## thermal (non-plasma) ALD of Cu onto Cu(111) with sequential Cu(hfac)2 and N2O exposures, Cu(hfac)2 first, doses: 10 Pa for 2 s then 100 Pa for 10 s, with 5 s purges, hfac: hexafluoroacetylacetonate
a mean-field microkinetic model on rev-vdW-DF2 (worse than guessing on published processes) results
remark: this model missed its lab check; the precursor already loosens a ligand as it lands; the model has no sink for the precursor's carbon, so any that stays limits growth; saturation is unsure, as dense layers rebuild the surface; no growth of Cu, with solid CuO favoured; that may be false, as this functional puts deposition too far uphill
net Cu growth per cycle (300 °C): 0.00 atoms/nm²